With HISS, we obtain for N_i in β-CSi (spin state with total moment 1 μB for defect charge 0 and 0 μB for defect charge -1) a mass-weighted displacement ΔQ between the charge states (0/-1) of 3.12 amu^½ Å and a largest displacement of an atom between the charge states (0/-1) of 0.42 Å.